Calculated properties

## tetragonal AuPdV [I4mm], (100) surface plane, 11.0 Å film
HSE06 hybrid DFT results
calculated E$_{g}$: 0.00 eV

## orthorhombic InMgSr$_{3}$ [Cmcm], (001) surface plane, 5.8 Å film
HSE06 hybrid DFT results
calculated E$_{g}$: 0.00 eV

## tetragonal Ga$_{4}$Rh$_{5}$Fe [P4/mmm]
AM05 results
calculated E$_{g}$: 0.00 eV

## orthorhombic AlRhHf [Pnma]
HSE06 hybrid DFT results
calculated E$_{g}$: 0.00 eV

## hexagonal Nb$_{4}$B$_{2}$SnAs [P-6m2], (11-20) surface plane, 6.6 Å film
r2SCAN+SOC results
calculated E$_{g}$: 0.00 eV

## columbium (Nb), (111) film, about 11 Å thick, with Ti for the outermost Nb
TASK results
calculated E$_{g}$: 0.00 eV

## rhombohedral SnAu$_{2}$Sb [R3m], (11-20) surface plane, 6.2 Å film
MS-B86bl results
calculated E$_{g}$: 0.00 eV

## orthorhombic ZnRhCa [Pnma], (010) surface plane, 6.6 Å film
r2SCAN meta-GGA results
calculated E$_{g}$: 0.00 eV

## ZrNbPd12Sb2 [I4/mmm]
SCAN+rVV10 results
calculated E$_{g}$: 0.00 eV

## orthorhombic AgAuSr [Pnma], (110) surface plane, 7.9 Å film
r2SCAN meta-GGA results
calculated E$_{g}$: 0.00 eV

## tetragonal Ag$_{2}$BeCl$_{4}$ [I-42m]
HSE06 hybrid DFT results
calculated E$_{g}$: 4.24 eV

## tetragonal AgZrMg [P4/nmm], (100) surface plane, 11.5 Å film
DFT (PBEsol) results
calculated E$_{g}$: 0.00 eV